DFT results

| formula | space group | method | result |
|---|---|---|---|
| MgFeW2N4 | P21/m, monoclinic | r2SCAN | density of states at the Fermi level with spin-orbit coupling 0.09 per eV per atom; cohesive energy with SOC 5.76 eV per atom |
| LaIn2SnTe4 | P2/m, monoclinic | r2SCAN+rVV10 | density of states at the Fermi level with spin-orbit coupling 0.50 per eV per atom |
| NpNiAsN | P4/nmm | r2SCAN | density of states at the Fermi level with spin-orbit coupling 0.64 per eV per atom |
| NaAcCu2Sb2 | P-3m1 | r2SCAN+rVV10 | density of states at the Fermi level with spin-orbit coupling 0.10 per eV per atom |
| EuPt4In | F-43m | r2SCAN | density of states at the Fermi level with spin-orbit coupling 0.85 per eV per atom |
| Ni3Ir | P63/mmc | r2SCAN | density of states at the Fermi level with spin-orbit coupling 1.33 per eV per atom; cohesive energy with SOC 4.98 eV per atom |
| SrSb5 | C2/m | r2SCAN+rVV10 | density of states at the Fermi level with spin-orbit coupling 0.38 per eV per atom |
| ZnNiTe | R3m | r2SCAN+rVV10 | density of states at the Fermi level with spin-orbit coupling 0.53 per eV per atom |
| La7RhPt4 | Cm, monoclinic | r2SCAN | density of states at the Fermi level with spin-orbit coupling 0.70 per eV per atom; cohesive energy with SOC 5.39 eV per atom |
| ScHf2Pd3 | P4/mmm, tetragonal | r2SCAN | density of states at the Fermi level with spin-orbit coupling 0.84 per eV per atom |
| Ti2TaMo | Immm | r2SCAN | density of states at the Fermi level with spin-orbit coupling 1.04 per eV per atom |
| HfPd8 | I4/mmm, tetragonal | r2SCAN | density of states at the Fermi level with spin-orbit coupling 0.81 per eV per atom |
| TaNi2 | I4/mmm | r2SCAN | density of states at the Fermi level with spin-orbit coupling 0.40 per eV per atom; cohesive energy with SOC 5.87 eV per atom |
| MgAu2In | P2/m | r2SCAN | density of states at the Fermi level with spin-orbit coupling 0.31 per eV per atom |
| Ba3InGaSn2 | Imm2, orthorhombic | r2SCAN | density of states at the Fermi level with spin-orbit coupling 0.35 per eV per atom |
| Sr2SnGe3 | Pnma, orthorhombic | r2SCAN | density of states at the Fermi level with spin-orbit coupling 0.26 per eV per atom |
| CuInTiTe3 | P21/m, monoclinic | r2SCAN+rVV10 | density of states at the Fermi level with spin-orbit coupling 0.12 per eV per atom |
| GdCoSnH2 | P63/mmc, hexagonal | r2SCAN | density of states at the Fermi level with spin-orbit coupling 0.42 per eV per atom |
| TiTa6C3S6 | C2/m, monoclinic | r2SCAN | density of states at the Fermi level with spin-orbit coupling 0.30 per eV per atom; cohesive energy with SOC 6.75 eV per atom |
| Mg3Rh3Sn | R-3m, rhombohedral | r2SCAN | density of states at the Fermi level with spin-orbit coupling 0.15 per eV per atom |
| MnPt12Sn3 | P4/mmm, tetragonal | r2SCAN | density of states at the Fermi level with spin-orbit coupling 0.45 per eV per atom |
| Nb3Rh2Pt3 | Pmmm | r2SCAN | density of states at the Fermi level with spin-orbit coupling 0.64 per eV per atom; cohesive energy with SOC 6.24 eV per atom |
| NbVGe2Sb2 | P4mm | r2SCAN | density of states at the Fermi level with spin-orbit coupling 0.25 per eV per atom |
| TaZn | P4/mmm, tetragonal | r2SCAN | density of states at the Fermi level with spin-orbit coupling 0.57 per eV per atom; cohesive energy with SOC 4.54 eV per atom |
| Ca2ScPt7P3 | I-4m2, tetragonal | r2SCAN | density of states at the Fermi level with spin-orbit coupling 0.30 per eV per atom; cohesive energy with SOC 5.30 eV per atom |
| La2Ag3AuAl4 | P-4m2, tetragonal | r2SCAN | density of states at the Fermi level with spin-orbit coupling 0.59 per eV per atom |
| Pd8Ag2Bi | C2/m, monoclinic | r2SCAN | density of states at the Fermi level with spin-orbit coupling 0.46 per eV per atom |
| NbPd9Au2 | P4/mmm | r2SCAN | density of states at the Fermi level with spin-orbit coupling 0.76 per eV per atom |
| Ac3N3Br | R-3, rhombohedral | r2SCAN+rVV10 | density of states at the Fermi level with spin-orbit coupling 0.32 per eV per atom |
| HfNiCu | Cmcm, orthorhombic | r2SCAN | density of states at the Fermi level with spin-orbit coupling 0.47 per eV per atom; cohesive energy with SOC 5.21 eV per atom |
| Sr2Au6Sn | Fm-3m, cubic | r2SCAN | density of states at the Fermi level with spin-orbit coupling 0.40 per eV per atom |
| MnTeF2 | R-3m | r2SCAN+U+rVV10 | density of states at the Fermi level with spin-orbit coupling 0.30 per eV per atom |